Calculated properties

Q: What does r2SCAN give for an oxygen divacancy in C-type Y<sub>2</sub>O<sub>3</sub> (charge 0) (remark: leaves out electrons in basins with no nucleus)?
A: The Bader charge of one Y atom 1.7 Å from the defect center is 1.68 e, the average Bader charge of 2 Y atoms 3.0 Å from the defect center (lower-valued of 2 types at that distance) is 1.91 e, the 2-atom average QTAIM charge for the higher-valued of 2 kinds of Y site 3.0 Å from the defect centre is 2.03 e, the Bader charge of one O atom 3.3 Å from the defect center is -1.47 e, the average partial charge from Bader analysis of 4 oxygen atoms 3.5 Å away from the defect center is -1.48 e and the average partial charge from Bader analysis of 2 yttrium atoms 3.8 Å away from the defect center is 2.04 e.